Calculated properties

Crystal, System, Functional, Remark, "q(E_F = E_VBM), a-In₂O₃ [e]", "Equilibrium defect charge in the n-type limit, E_F = E_C of amorphous In₂O₃ [e]"
near-interface Fe_In plus H in an a-HfO₂/a-In₂O₃ stack, 3.0 Å from interface 1 on the amorphous In₂O₃ side, HISS, one site in one model; shallow levels aren't counted; includes a wider rearrangement of the stack; a more oxidized form may be more stable, 4, 1